Computed values

compound, case, functional, remark, core-level Mg 2p3/2 binding-energy shift (relative to Mg bonded to 10 C in gaseous MgCp2) [eV]
(-111) face of monoclinic-phase HfO2 hydroxylated to 2.3 terminal and 2.3 bridging OH nm⁻² with 2.3 coadsorbed H2O nm⁻², "Mg atom (in C5H5Mg; bonded to 5 C, and to 3 O of the surface) of the adsorbed product of the step O-H* + MgCp2 → O-Mg(C5H5)* + CpH, coverage 0.76 per nm²", HSE06 ΔSCF on r2SCAN+rVV10 geometries, not checked against measurements; the product may have lower forms, -1.63